Computed values

At the r2SCAN meta-GGA level, CdMg3ZnS2Te3 (Cm) shows an atomic volume of 28.4 Å³ per atom.
At the DD-r2SCANH level, BaCa3O4 (Cmmm) (on the lattice of BaSr3O4) shows a computed minimum vertical band gap of 5.537 eV.